DFT results

YPd5Te (P4/mmm) by DFT-PBEsol => lowest optical phonon at the zone centre (negative if imaginary) 98.97 cm⁻¹, reflectance at 589 nm 58.76 %, refractive index at 589 nm 3.094, extinction coefficient at 589 nm 3.640, refractive index at 193 nm 1.457, extinction coefficient at 193 nm 1.869
RuNi6Pd2 (Immm) by PET-OMat-S (machine-learned potential) => lowest optical phonon at the zone centre (negative if imaginary) 112.5 cm⁻¹
Ga2Al4N3P3 (#8) by PET-OMAD-S (machine-learned potential) => lowest optical phonon at the zone centre (negative if imaginary) 84.88 cm⁻¹
Ta2CrSi2C5 (#156) by PET-OMat-S (machine-learned potential) => lowest optical phonon at the zone centre (negative if imaginary) 25.35 cm⁻¹
Sc2Rh4TlAl (#123) by MACE-MPA-0 (machine-learned potential) => lowest optical phonon at the zone centre (negative if imaginary) 105.3 cm⁻¹
Ag2FeCuSb2O8 (#81) by DFT-PBEsol => lowest optical phonon at the zone centre (negative if imaginary) 33.71 cm⁻¹
C12H16ZnN2S8 (C2/m) by PET-OMAD-S+D3(BJ) (machine-learned potential) => lowest optical phonon at the zone centre (negative if imaginary) 20.70 cm⁻¹
CaLaCuS3 (#63) by MACE-MPA-0 (machine-learned potential) => lowest optical phonon at the zone centre (negative if imaginary) 63.83 cm⁻¹
NpGa2 (#227) by MACE-MPA-0 (machine-learned potential) => lowest optical phonon at the zone centre (negative if imaginary) 68.53 cm⁻¹
Au3Ni5 (#119) by DFT-r2SCAN (remark: doubtful: the result may have an error that comes from the set-up or the analysis) => lowest optical phonon at the zone centre (negative if imaginary) -168.6 cm⁻¹
CuSnZn2O4 (#25) by MACE-MPA-0 (machine-learned potential) => lowest optical phonon at the zone centre (negative if imaginary) 57.65 cm⁻¹
Li2RhGa (#216), -1.2% biaxial strain in the (001) plane by rev-vdW-DF2 => lowest optical phonon at the zone centre (negative if imaginary) 181.3 cm⁻¹
Co2NiSn (#123), on the lattice of Pd2NiSn by DFT-r2SCAN (remark: doubtful) => lowest optical phonon at the zone centre (negative if imaginary) 82.63 cm⁻¹
C2As2F12N2Te4 (#14), at 2 GPa by rVV10 => lowest optical phonon at the zone centre (negative if imaginary) 21.89 cm⁻¹
Al6P4SbAs (C222) by PET-OMAD-S (machine-learned potential) => lowest optical phonon at the zone centre (negative if imaginary) 83.82 cm⁻¹
Mg3Pd4In2 (#164) by DFT-PBEsol => lowest optical phonon at the zone centre (negative if imaginary) 54.67 cm⁻¹
Li4MnPd5 (P4/mmm) by DFT-PBEsol (remark: not the ground state) => lowest optical phonon at the zone centre (negative if imaginary) 54.00 cm⁻¹
CsInTlBi (#160) by DFT-PBEsol => lowest optical phonon at the zone centre (negative if imaginary) 43.13 cm⁻¹
AuRh7 (#225) by HSE12 => lowest optical phonon at the zone centre (negative if imaginary) 105.6 cm⁻¹
HfMnIrGe (#216) by vdW-DF3-opt1 => lowest optical phonon at the zone centre (negative if imaginary) 162.3 cm⁻¹
Co3GaGe2 (#191) by MACE-MPA-0 (machine-learned potential) => lowest optical phonon at the zone centre (negative if imaginary) 118.6 cm⁻¹
Pt6NiBi (#123) by PET-OMat-S (machine-learned potential) => lowest optical phonon at the zone centre (negative if imaginary) 30.11 cm⁻¹
Cd3MgS2Te2 (#25) by PET-MAD-S 1.6 (machine-learned potential) => lowest optical phonon at the zone centre (negative if imaginary) 33.44 cm⁻¹
HgInAsSe (#160) by DFT-r2SCAN => lowest optical phonon at the zone centre (negative if imaginary) 26.02 cm⁻¹, reflectance at 589 nm 37.45 %, refractive index at 589 nm 3.740, extinction coefficient at 589 nm 1.204, refractive index at 193 nm 1.862, extinction coefficient at 193 nm 1.871